First-principles data

r²SCAN+rVV10 predicts that a film of Pd (100) on Ba3MgNb2O9 (01-11) (remark: this method failed a lab check: work of separation) has a work per unit area to separate the interface into two free surfaces of 1.83 J/m².

r2SCAN gives the Si (110)–TaV2 interface an interfacial energy γ of -0.04 J/m².